Simulation summary

| formula | space group | case | method | remark | result |
|---|---|---|---|---|---|
| Hg2Cd2SeS2Te | Pm | -2% [010] uniaxial strain | SevenNet-l3i5 (machine-learned potential) | - | volume 29.7 Å³/atom |
| intermetallic RuCuAl | Cmcm | - | DFT (r2SCAN) | - | density 8.120 g/cm³; mean distance to the nearest neighbour 2.476 Å; lattice constant a 4.359 Å; lattice constant b 8.231 Å; lattice constant c 4.369 Å; mean distance from the Cu site to its 14 nearest neighbours 2.750 Å |
| arsenopyrite iron arsenic sulfide | - | under 3 GPa | DFT (r2SCAN) | - | elastic Debye temperature 624.9 K |
| C15 Cr2Ta | - | +1% [111] uniaxial strain | LAK | - | density of states within about 0.2 eV of the Fermi level 0.785 states/eV per atom; energy relative to the unstrained cell 1.151 meV/atom; uniaxial stress, positive in tension 2.586 GPa |
| Ag2HfWO6 (silver hafnium tungsten oxide) | R-3 | - | DFT (LDA) | - | mean electron mass 0.46 m_e |
| ZrHf2S2Se4 | C2/m | - | rVV10 | - | volume 24.9 Å³/atom |
| intermetallic ScRhNiIn | F-43m | - | DFT (r2SCAN) | - | volume 15.9 Å³/atom |
| AlAcLi2Te3S | Cm | - | MACE-MPA-0 (machine-learned potential) | - | shear modulus (Hill average) 16.08 GPa; Young's modulus (Hill average) 41.56 GPa; highest zone-centre vibration of the computed cell 409.2 cm⁻¹; Poisson's ratio (Hill average) 0.293; longitudinal speed of sound in a polycrystal 3.312 km/s; transverse speed of sound in a polycrystal 1.793 km/s |
| In2Al2PAsSb2 | Fmm2 | - | DFT (r2SCAN) | - | volume 28.0 Å³/atom |
| Sn3S2Se4 | P-3m1 | - | PET-OMAD-S+D3(BJ) (machine-learned potential) | doubtful: it relaxed to a cell whose proportions differ from the given one's by over 8% | volume 22.6 Å³/atom |
| chromium ditelluride | P63/mmc | - | r2SCAN+rVV10 | not the ground state; doubtful | lowest optical phonon at the zone centre (negative if imaginary) 14.16 cm⁻¹ |
| AgAuIn2Bi2 | F222 | - | optB88-vdW | - | volume 25.7 Å³/atom |